DFT results

GFN1-xTB (tight binding) gives ZnIn6SiN8 (space group No. 6) (remark: without LO-TO splitting) a highest optical phonon frequency at Γ of 734 cm^-1.
PET-OMAD-S (machine-learned potential) gives InGaSe2 (space group P4/mmm) (+3% biaxial strain in the (001) plane) (remark: without LO-TO splitting) a highest optical phonon frequency at Γ of 177 cm^-1.
CHGNet 0.3.0 (machine-learned potential) gives orthorhombic Mo2C (at 5 GPa) (remark: without LO-TO splitting) a highest optical phonon frequency at Γ of 598 cm^-1.
PBE predicts that TiRu (space group No. 221) (on the lattice of TiFe) (remark: without LO-TO splitting) has a highest optical phonon frequency at Γ of 286 cm^-1.